Computed values

| Compound | Symmetry | System | Theory | Remark | Result |
|---|---|---|---|---|---|
| monoclinic ZrO2 | P21/c | Sr on Zr's site next to Ta on Zr's site, charge -2, spin 1/2, about C1 symmetry, nucleus: Zr with 7 O at 2.06 to 2.27 Å, 3.42 Å from the atom with the most spin | HSE | hardly checked against measurements for such a metal; the isotropic part is numerically unsure by about 3 MHz; the isotropic part lacks core polarization | ⁹¹Zr Fermi contact term A$_{iso}$ -11.1 MHz |
| six-coordinate site of α-AlF$_{3}$(01-12) | - | reaction Al* + 3 F* + H(Me2amd)(g) → Al vacancy + AlF2(Me2amd)(g) + HF(g) (Me2amd = N,N'-dimethylacetamidinate) at a top Al atom (originally bonded to 6 F), 1.92 nm² cell | ωB97M-V//r²SCAN+rVV10 | r2SCAN+rVV10 missed its lab check on which materials etch | overall ΔE per removed atom 5.13 eV |
| reactant complex of the gas-phase oxidative addition Rh(EtCp) + HI → RhH(EtCp)I | - | triplet | ωB97M-V//ωB97X-D3(BJ) | not checked against measurements | H − H(separated reactants) at 298 K -72.8 kJ mol⁻¹ |
| zinc-blende gallium(III) arsenide | - | point defect Ag$_\text{i}$, charge +1 | r²SCAN | such values missed their lab check; one k-point can split like atoms by about 0.3 eV | initial-state contribution to the As 3d XPS binding-energy shift from the pristine crystal, averaged over 6 atoms 2.9 Å from the defect centre 0.33 eV |
| zinc-blende cadmium telluride | - | point defect Be$_\text{Cd}$ | DD-RSH-CAM | - | only thermodynamically stable charge state 0.00 e |
| InGaZnO$_{4}$ (R3m) with [Br_O] = 7.7×10²⁰ cm⁻³ (1.56% of all O sites) | - | crystal with Ga and Zn in separate layers, periodic array of neutral dopants, site beside 1 Ga and 3 Zn, at the undoped r2SCAN lattice, no spin-orbit coupling | LAK on r²SCAN geometries | not checked against measurements | doped-to-undoped band velocity ratio at the Fermi surface, corrected for supercell band folding 1.01; band-unfolding weight on the Fermi surface 98 %; Br character of the band at the Fermi surface 0.8 %; pre-doping band weight on the replaced atom at E$_{F}$ 0.7 % |
| Ru(dmpd)2 adsorbed on Ru(0001) precovered with 1.3 dmpd per nm² | - | 1.59 nm² cell, dmpd: 2,4-dimethylpentadienyl | r²SCAN+rVV10//rev-vdW-DF2 | the same calculation in rev-vdW-DF2 missed its lab check on clean surfaces | adsorption energy ΔE$_{ads}$ (exothermic negative) -1.36 eV; shift in adsorption energy vs. the clean surface (positive if weaker) 0.59 eV |
| one adsorbed Ti atom on the bare (100) surface of TaC | - | - | r²SCAN+rVV10 | functionals disagree on its spin | distance to the closest C atom at the transition state for the easiest surface hop 1.99 Å; perpendicular height at the transition state for the most favourable hop, referenced to the clean surface's highest atom 1.81 Å; QTAIM (Bader) charge at the saddle point of the lowest-barrier hop 0.79 e; magnitude of the Hirshfeld atomic spin population N↑ − N↓ of the adatom at the easiest hop's saddle point 0.65 μB |